Simulation summary

CsYZnTe₃ in Cmcm, element: Cs; PBEsol, harmonic; 1D u_rms (Cs, 298 K, PBEsol) 0.176 angstrom
Cs₂TlIrBr₆ in Fm3̄m, element: Cs; PBEsol, harmonic; 1D u_rms (Cs, 298 K, PBEsol) 0.234 angstrom